Computed values

Within r2SCAN+rVV10, WZ Al₀.₈₆Sc₀.₁₄N(0001) between N-terminated MoN(0001) plates with no voltage across them (8 cation planes thick, ordered alloy with zigzag chains of the rarer cation, NiAs-type MoN strained to fit the film, abrupt single-domain model, at the interface that the polarization points away from) (remark: not checked against measurements; an electrode reconstructed) is found to have an areal density of contacts from the film's Sc to the electrode's N of 1.6 per nm², a shortest length of contacts from the film's Sc to the electrode's N of 2.14 Å, a mean length of contacts from the film's Sc to the electrode's N of 2.14 Å, an areal density of contacts from the film's Sc to the electrode's Mo of 4.9 per nm², a shortest length of contacts from the film's Sc to the electrode's Mo of 3.40 Å and a mean length of contacts from the film's Sc to the electrode's Mo of 3.68 Å.